Calculated properties

We ran PBEsol, with HSE06's band energies on LiNbRhIn in F-43m, no. 216 (carriers: holes) and found that its hole mobility along the highest-mobility axis (full matrix elements) is 410 cm² V⁻¹ s⁻¹, its hole mobility weighted by the density-of-states effective mass to the power 3/2 is 380 cm² V⁻¹ s⁻¹, its hole transport relaxation time τ_h is 88 fs, its thermopower magnitude at a hole density of 10¹⁸ cm⁻³ from the same model is 460 μV/K, its acoustic-phonon contribution to the hole resistivity, to the nearest 5% is 15 % and its hole density-of-states effective mass (HSE06 bands) is 0.95 m₀.

We ran PBEsol, with HSE06's band energies on WSeS in P-3m1, no. 164 (carriers: holes) and found that its hole mobility along the highest-mobility axis (full matrix elements) is 460 cm² V⁻¹ s⁻¹, its mobility of holes parallel to the basal plane is 460 cm² V⁻¹ s⁻¹, its μ_p ∥ c (uniaxial crystal) is 140 cm² V⁻¹ s⁻¹, its hole mobility weighted by the density-of-states effective mass to the power 3/2 is 200 cm² V⁻¹ s⁻¹, its hole transport relaxation time τ_h is 130 fs and its thermopower magnitude at a hole density of 10¹⁸ cm⁻³ from the same model is 380 μV/K.

We ran PBEsol, with HSE06's band energies on beta-GaSe in P63/mmc, no. 194 (carriers: holes) and found that its hole mobility along the highest-mobility axis (full matrix elements) is 220 cm² V⁻¹ s⁻¹, its mobility of holes parallel to the basal plane is 43 cm² V⁻¹ s⁻¹, its μ_p ∥ c (uniaxial crystal) is 220 cm² V⁻¹ s⁻¹, its hole mobility weighted by the density-of-states effective mass to the power 3/2 is 56 cm² V⁻¹ s⁻¹, its hole transport relaxation time τ_h is 24 fs and its thermopower magnitude at a hole density of 10¹⁸ cm⁻³ from the same model is 400 μV/K.

We ran PBEsol, with HSE06's band energies on ZrOS in P213 (carriers: holes) and found that its hole mobility along the highest-mobility axis (full matrix elements) is 45 cm² V⁻¹ s⁻¹, its hole mobility weighted by the density-of-states effective mass to the power 3/2 is 83 cm² V⁻¹ s⁻¹, its hole transport relaxation time τ_h is 29 fs, its thermopower magnitude at a hole density of 10¹⁸ cm⁻³ from the same model is 500 μV/K, its acoustic-phonon contribution to the hole resistivity, to the nearest 5% is 10 % and its hole density-of-states effective mass (HSE06 bands) is 1.50 m₀.

When trigonal Mg3As2 (carriers: holes) is calculated with PBEsol, with HSE06's band energies, the hole mobility along the highest-mobility axis (full matrix elements) is 280 cm² V⁻¹ s⁻¹, the basal-plane hole mobility (tetragonal, trigonal or hexagonal crystal) is 48 cm² V⁻¹ s⁻¹, the μ_p ∥ c (uniaxial crystal) is 280 cm² V⁻¹ s⁻¹, the hole mobility weighted by the density-of-states effective mass to the power 3/2 is 46 cm² V⁻¹ s⁻¹, the hole transport relaxation time τ_h is 23 fs and the thermopower magnitude at a hole density of 10¹⁸ cm⁻³ from the same model is 360 μV/K.

When WMoTe4 in P-6m2, no. 187 (carriers: holes) is calculated with PBEsol, with HSE06's band energies, the hole mobility along the highest-mobility axis (full matrix elements) is 790 cm² V⁻¹ s⁻¹, the mobility of holes parallel to the basal plane is 780 cm² V⁻¹ s⁻¹, the μ_p ∥ c (uniaxial crystal) is 790 cm² V⁻¹ s⁻¹, the hole mobility weighted by the density-of-states effective mass to the power 3/2 is 310 cm² V⁻¹ s⁻¹, the hole transport relaxation time τ_h is 260 fs and the thermopower magnitude at a hole density of 10¹⁸ cm⁻³ from the same model is 350 μV/K.

When CdBe5Se6 in P31m, no. 157 (carriers: holes) is calculated with PBEsol, with HSE06's band energies, the hole mobility along the highest-mobility axis (full matrix elements) is 190 cm² V⁻¹ s⁻¹, the basal-plane hole mobility (tetragonal, trigonal or hexagonal crystal) is 190 cm² V⁻¹ s⁻¹, the μ_p ∥ c (uniaxial crystal) is 79 cm² V⁻¹ s⁻¹, the hole mobility weighted by the density-of-states effective mass to the power 3/2 is 62 cm² V⁻¹ s⁻¹, the hole transport relaxation time τ_h is 49 fs and the thermopower magnitude at a hole density of 10¹⁸ cm⁻³ from the same model is 380 μV/K.

We ran PBEsol, with HSE06's band energies on SiAs4S4 in I-4, no. 82 (carriers: holes) and found that its hole mobility along the highest-mobility axis (full matrix elements) is 50 cm² V⁻¹ s⁻¹, its basal-plane hole mobility (tetragonal, trigonal or hexagonal crystal) is 48 cm² V⁻¹ s⁻¹, its μ_p ∥ c (uniaxial crystal) is 50 cm² V⁻¹ s⁻¹, its hole mobility weighted by the density-of-states effective mass to the power 3/2 is 39 cm² V⁻¹ s⁻¹, its hole transport relaxation time τ_h is 22 fs and its thermopower magnitude at a hole density of 10¹⁸ cm⁻³ from the same model is 460 μV/K.

We ran PBEsol, with HSE06's band energies on MoS2 in P63/mmc, no. 194 (carriers: holes) and found that its hole mobility along the highest-mobility axis (full matrix elements) is 550 cm² V⁻¹ s⁻¹, its mobility of holes parallel to the basal plane is 550 cm² V⁻¹ s⁻¹, its μ_p ∥ c (uniaxial crystal) is 250 cm² V⁻¹ s⁻¹, its hole mobility weighted by the density-of-states effective mass to the power 3/2 is 230 cm² V⁻¹ s⁻¹, its hole transport relaxation time τ_h is 170 fs and its thermopower magnitude at a hole density of 10¹⁸ cm⁻³ from the same model is 390 μV/K.

We ran PBEsol, with HSE06's band energies on ZrCoAs in F-43m (carriers: holes) and found that its hole mobility along the highest-mobility axis (full matrix elements) is 74 cm² V⁻¹ s⁻¹, its hole mobility weighted by the density-of-states effective mass to the power 3/2 is 410 cm² V⁻¹ s⁻¹, its hole transport relaxation time τ_h is 52 fs, its thermopower magnitude at a hole density of 10¹⁸ cm⁻³ from the same model is 600 μV/K, its acoustic-phonon contribution to the hole resistivity, to the nearest 5% is 5 % and its hole density-of-states effective mass (HSE06 bands) is 3.12 m₀.

When WMoS4 in Pmma (carriers: holes) is calculated with PBEsol, with HSE06's band energies, the hole mobility along the highest-mobility axis (full matrix elements) is 17 cm² V⁻¹ s⁻¹, the hole mobility weighted by the density-of-states effective mass to the power 3/2 is 6 cm² V⁻¹ s⁻¹, the hole transport relaxation time τ_h is 4 fs, the thermopower magnitude at a hole density of 10¹⁸ cm⁻³ from the same model is 390 μV/K, the acoustic-phonon contribution to the hole resistivity, to the nearest 5% is 95 % and the hole density-of-states effective mass (HSE06 bands) is 0.68 m₀.

We ran PBEsol, with HSE06's band energies on Y3Au3Bi4 in I-43d, no. 220 (carriers: holes) and found that its hole mobility along the highest-mobility axis (full matrix elements) is 23 cm² V⁻¹ s⁻¹, its hole mobility weighted by the density-of-states effective mass to the power 3/2 is 200 cm² V⁻¹ s⁻¹, its hole transport relaxation time τ_h is 15 fs, its thermopower magnitude at a hole density of 10¹⁸ cm⁻³ from the same model is 620 μV/K, its acoustic-phonon contribution to the hole resistivity, to the nearest 5% is 5 % and its hole density-of-states effective mass (HSE06 bands) is 4.23 m₀.